Within PBE, tetragonal ordered K0.5Rb0.5H [P4/mmm, tetragonal] is found to have a volume of 25.7 Å³ per atom.
Neutral tin on the germanium site (Sn_Ge) in orthorhombic SnGeSi4 [Imm2, orthorhombic] (30-atom cell, from the pure elements) was studied in SevenNet-l3i5 (machine-learned potential), where its energy of formation equals 0.51 eV.
Within PBE0, orthorhombic Zn2CdS3 [Cmc21, orthorhombic] (remark: doubtful: it includes the strain energy of another functional's geometry) is found to have a formation energy referenced to the P63mc phases of CdS and ZnS of 4.197 meV per atom.
A 2D sheet of monoclinic Sb4S3SeTe2 [Pm, monoclinic] (1 layer) was studied in r²SCAN+D4 (remark: doubtful: it includes the strain energy of another functional's geometry), where its enthalpy of formation equals -0.17 eV per atom.